Calculated properties

Crystal & Space group & System & Method & Remark & Result \\
\hline
MgCd₃Sn₂O₈ & Pm & neutral Cd-on-Mg antisite defect, 56-atom supercell, referenced to the pure elements & DFT-PBEsol & - & E_f 3.11 eV \\
VWRu(100) & P4/nmm & d_slab = 4.5 Å & LDA+SOC & doubtful: it includes the strain energy of another functional's geometry & surface formation energy 3.55 J m-2 \\
Tl₅Br₄I(110) & C2/m & d_slab = 8.9 Å & DFT-HSE06 & - & valence band maximum below the vacuum level 5.97 eV \\
Hf₃S₅Te & P31m & - & HSE06+D3 & - & V/N 24.6 Å3/atom \\